DFT-HSE06 run on kesterite-type copper zinc tin sulfide finished: calculated minimum direct energy gap = 1.354 eV
DFT-r2SCAN run on Zr4RhGa (space group P4/mcc) finished: calculated band-gap energy = 0.0 eV